C on O's site next to La on Zr's site in monoclinic ZrO2 (P21/c) (charge 0, spin 1/2, on the O site with 4 Zr at a mean 2.21 Å, about C1 symmetry, nucleus: La with 6 O at 2.25 to 2.46 Å and 1 C at 2.57 Å, part of the defect, 2.57 Å from the atom with the most spin) was studied in HSE06 (remark: the isotropic part lacks core polarization), where its principal ¹³⁹La hyperfine value (smallest in size) equals -8.92 MHz, its principal ¹³⁹La hyperfine value (middle in size) equals -13.7 MHz and its principal ¹³⁹La hyperfine value (largest in size) equals 39.1 MHz. Within HSE06, Si on La's site next to a vacancy of La in hexagonal La2O3 (P-3m1) (charge -1, spin 1/2, about C1 symmetry, nucleus: La with 7 O at 2.36 to 2.88 Å, 4.56 Å from the atom with the most spin) (remark: this charge is never the stable one; the isotropic part lacks core polarization) is found to have a principal ¹³⁹La hyperfine value (smallest in size) of 18.3 MHz, a principal ¹³⁹La hyperfine value (middle in size) of 18.6 MHz and a principal ¹³⁹La hyperfine value (largest in size) of 34.7 MHz.